Simulation summary

metal-ferroelectric-metal stack of (001)-oriented P4mm BaTiO3 and Pt(001) electrodes at zero bias, 17 cation planes thick, ending in TiO2, at -1% biaxial strain, fcc Pt strained to fit the film, abrupt single-domain model; PBEsol on r²SCAN+rVV10 geometries (remark: the same calculation in r2SCAN+rVV10 missed its lab check; sensitive to the k-mesh; carriers spilled into the film in r2SCAN+rVV10, so barriers and fields reflect a pinned band edge, not the interface; includes any change in the interface's bonding); change in electron Schottky barrier height on polarization reversal (P away from minus toward the electrode) 0.66 eV
wurtzite GaN (#186), substitutional Si on the N site, charge 0, spin 1/2, about C1 symmetry, nucleus: Ga with 4 N at 1.93 to 1.95 Å, 4.99 Å from the atom with the most spin; r²SCAN on HSE06 geometries; ⁶⁹Ga quadrupolar coupling constant C_Q -6.76 MHz; integrated spin magnetization in the atom's Voronoi volume 0.007 electrons
an adlayer of atomic I on Si-terminated NbSi2(10-12), 1.53 nm² cell; rev-vdW-DF2; work function at a coverage of 0.7 per nm² 4.82 eV; adsorbate Bader charge, averaged over the adlayer, at 0.7 adsorbates/nm² -0.40 e; work function at a coverage of 2.6 per nm² 4.55 eV; adsorbate Bader charge, averaged over the adlayer, at 2.6 adsorbates/nm² -0.40 e; work function at a coverage of 3.9 per nm² 4.66 eV; adsorbate Bader charge, averaged over the adlayer, at 3.9 adsorbates/nm² -0.40 e
zinc blende GaP, substitutional Cl on the P site, charge +2, no free-carrier scattering, 1e20 defects/cm³; HSE06 (partly with r²SCAN force constants) + T-matrix and Boltzmann transport (remark: the same calculation in r2SCAN missed its lab check on dopants that give free carriers; the defect's scattering is probably a little low); k_L (T = 200 K) 52.3 W/(m K); k_L (T = 400 K) 29.3 W/(m K); k_L (T = 600 K) 21.1 W/(m K)
antipolar Pbca phase of ZrO2 with Er substituted on 12.5% of the cation sites and 3.12% of the O sites vacant for charge compensation, stress-free, one quasi-random Zr28Er4O62 cell; HSE06 on r²SCAN+rVV10 geometries (remark: not checked against measurements; a more distorted form of the stress-free polar phase is lower; 4f levels left out); top of the occupied states relative to that of the polar Pca2_1 phase, anion-aligned -0.07 eV; conduction-band-minimum shift from the polar Pca21 phase's value, anion-aligned 0.29 eV
the aqueous cleavage of the Si-O bond of Si(OSiH3)F2-OSiH3 (a cluster model of SiO2) by water (helped by H2PO4⁻), 3 further explicit waters, etchant at 1 mol/L, associative path; r²SCAN-D4/SMD//B3LYP-D4 (remark: this method missed its lab check); ΔG‡ at 25 °C (maximum rise in G from the reactants or any prior minimum) 41.6 kJ/mol; log10 of the per-bond transition state theory rate in s⁻¹ at 25 °C in 1 M etchant 5.5
missing oxygen atom near the interface of o-Hf0.5Zr0.5O2(100) on a-SiO2, 5.0 Å into the amorphous SiO2 from interface 1, total charge +1, reaction: Si-H-Si → Si-Si + H on a nearby anion; r2SCAN meta-GGA (remark: one path at one site in one model; the end differs between HSE06 and r2SCAN; only H's modes are counted; not checked against measurements); ΔZPE of the forward barrier for H -0.071 eV; zero-point energy contribution to the forward reaction barrier for deuterium -0.050 eV; zero-point shift of the backward barrier, protium -0.146 eV; ZPE correction to the reverse activation energy (D) -0.103 eV; ΔE_ZPE (reaction, H) 0.076 eV; zero-point energy correction to the reaction energy, with deuterium 0.054 eV
hydroxylated wurtzite ZnO(0001) with 5.6×10¹⁴ cm⁻² bridging OH groups, reaction O-H* + Sn(OMe)4 → O-Sn(OMe)3* + MeOH (first ligand exchange), 1.08 nm² cell; ωB97M-V//r²SCAN+rVV10 (remark: r2SCAN+rVV10 missed its lab check on barriers; other bonds change too; the polar slab has an unscreened field); ΔE‡ (from the adsorbed state) 0.72 eV; energetic span of the reaction path, desorption included (largest rise from any state to a later one) 1.26 eV